Calculations on Hf2O6Sn (space group Immm) with MACE-MPA-0 (machine-learned potential) yield a formation energy of -2.96 eV/atom.

Calculations on ordered Mg0.5Zn0.5O (space group P-4m2) (under biaxial strain of +2.4% in the (100) plane, other dimensions fixed) with PBE yield a mean distance to the nearest neighbour of 2.021 Å, a shortest distance from Zn to its first shell of neighbours of 2.038 Å and a longest distance from Zn to its first shell of neighbours of 2.047 Å.

Calculations on La2S2Te (space group I4/mmm) with PBE+D3 yield a mean electron effective mass of 0.39 m_e.

With GW (G0W0@PBE), we obtain for cubic O3PbTi (space group Pm-3m) a calculated smallest direct gap of 2.850 eV.

With PBE+D3(BJ), we obtain for Pt3Se8Zr (space group P2/m) (at 6 GPa) a volume of 19.5 Å³/atom.

With r2SCAN+rVV10, we obtain for Hf2O8SiSn (space group P-1) (+1% biaxial strain parallel to (010)) (remark: doubtful: it includes the strain energy of another functional's geometry) an energy relative to the unstrained cell of 4.013 meV/atom.

Calculations on Li13Sn5 (space group P-3m1) (+0.8% uniaxial strain along [1-100]) with PET-OMAD-S (machine-learned potential) yield an energy relative to the unstrained cell of 0.157 meV/atom and a uniaxial stress, positive in tension of 0.367 GPa.

Calculations on In2AlN2As (space group Pm) (-0.8% biaxial strain in the (010) plane) with PBEsol yield a density of states within about 0.4 eV of the Fermi level of 0.102 states/eV per atom, an energy relative to the unstrained cell of 1.280 meV/atom and a mean in-plane stress, positive in tension of -1.581 GPa.

Calculations on AlAs3In2 (space group P3m1) (under uniaxial strain of -3% in the [1-100] direction) with HSE03 yield a calculated smallest direct gap of 0.773 eV.

Calculations on ordered InSb0.25P0.75 (space group P-43m) with PET-OMAD-S (machine-learned potential) yield a volume of 27.5 Å³/atom.

With PBE, we obtain for Co3Ga2La5 (space group I2_13) a formation energy of -0.32 eV/atom.

With GFN1-xTB (tight binding), we obtain for NbS7SeW3 (space group Pm) (under uniaxial strain of -2% in the [100] direction) a density of states within about 0.4 eV of the Fermi level of 0.326 states/eV per atom, an energy relative to the unstrained cell of 3.580 meV/atom and a uniaxial stress, positive in tension of -3.485 GPa.